Computed values

crystal & system & theory & remark & result \\
\hline
β-Si₃N₄ (101̄0) surface without adsorbates & surface N atom (bonded to 2 Si, and to B of the adsorbate; level with the adsorbate-free surface's top heavy atom) beside reacted BCl3 (split into BCl2 (on N) and Cl (on Si)), coverage 0.76 per nm² & PBEsol ΔSCF on r²SCAN+rVV10 geometries & its lab check passed, but had no case like this; other products may be lower & N 1s core ionization energy (relative to the vacuum level of the surface with no adsorbate, calibrated using one experimental peak) 403.74 eV; nitrogen 1s core-electron binding energy shift (ΔCEBE) from the same level in the substrate 0.08 eV \\
TiN(111), with a full layer of NH in the places of the next N & surface N atom (bonded to 3 Ti, and to Zr of the adsorbate; level with the adsorbate-free surface's top heavy atom) beside the adsorbed product of the step N-H* + Zr(NMe2)4 → N-Zr(NMe2)3* + HNMe2, coverage 1.08 per nm² & RPBE ΔSCF on r²SCAN+rVV10 geometries & its lab check passed, but had no case like this; an idealized termination; the product may have lower forms & N 1s binding energy (referenced to the Fermi level, calibrated to one measured line) 395.89 eV; nitrogen 1s core-electron binding energy shift (ΔCEBE) from the same level in the substrate -1.33 eV \\
hydroxylated monoclinic HfO₂ (1̄11) facet with 2.3 terminal OH and 2.3 μ-OH groups per nm² & N atom (in C12H30N4W; bonded to C and W) of reacted W(NtBu)2(NMe2)2 (turned into C12H31N4OW (with OH from the slab, on Hf and O)), coverage 0.57 per nm² & HSE06 ΔSCF on r²SCAN+rVV10 geometries & its lab check passed, but had no case like this; other products may be lower & N 1s core ionization energy (relative to the vacuum level of the surface with no adsorbate, calibrated using one experimental peak) 402.59 eV \\
hydroxylated monoclinic ZrO2(001), with 7.5 bridging OH per nm² & N atom (in C6H18HfN3; bonded to 2 C and Hf, and to Zr of the surface) of the adsorbed product of the step O-H* + Hf(NMe2)4 → O-Hf(NMe2)3* + HNMe2, coverage 0.93 per nm² & r²SCAN ΔSCF on r²SCAN+rVV10 geometries & its lab check passed, but had no case like this; the product may have lower forms & N 1s core ionization energy (relative to the vacuum level of the surface with no adsorbate, calibrated using one experimental peak) 402.82 eV \\